First-principles data

Q: What does rVV10+SOC give for NdBr3 (space group Cmcm)?
A: The largest local magnetic moment (spin contribution) is 2.883 Bohr magnetons and the maximum absolute site-resolved orbital moment m_orb is 1.101 Bohr magnetons.

Task: estimate the BEEF-vdW result for a neutral zirconium antisite on the titanium site (Zr_Ti) (site 2 of 2) in MoZr2Ti2C5 (space group #160) (40-atom cell).
Answer: electronic DOS in a window of about ±0.4 eV centered on the Fermi energy 0.258 states/eV per atom

Task: estimate the DFT (LDA) result for neutral hydrogen at an interstitial site (H_i) in Mo2Si3C5 (space group #8) (30-atom cell, from the pure elements) (remark: doubtful: it includes the strain energy of another functional's geometry).
Answer: energy of formation 0.33 eV

Q: What does vdW-DF3-opt2 give for the (11-20) surface of ZnAl4As4Se (space group R3m) (6.0 Å film)?
A: The CBM depth below vacuum is 5.00 eV.